Calculated properties

The reaction HfCp(NMe2)3 → C11H22HfN3* + H* (by C-H scission; HfCp(NMe2)3 = (cyclopentadienyl)tris(dimethylamido)hafnium) at a full inhibitor layer of benzaldehyde (bound by benzaldehyde → C7H5O* + ½ H2; 2.5 per nm²) on Ru(0001) (clean surface) (1.57 nm² cell) was studied in r²SCAN+rVV10 (remark: not checked against measurements), where its TS energy relative to separated reactants equals 0.29 eV, its E$_{a}$ from the adsorbed state equals 1.31 eV and its E$_{TS}$(inhibited) − E$_{TS}$(uninhibited), each at its best site equals 3.35 eV.
Within optB88-vdW//r²SCAN+rVV10, the reaction RuO4 → RuO4* (in which the surface's Si-N bond parts) on amorphous Si3N4 with 4.3 NH2 and 4.3 NH per nm² (1.16 nm² cell) (remark: r2SCAN+rVV10 missed its lab check on barriers; an unconfirmed saddle; its edge-sharing tetrahedra may be unusually reactive; one patch of a glass that a learned potential made; the slab has a lower form) is found to have a TS energy relative to separated reactants of 0.19 eV.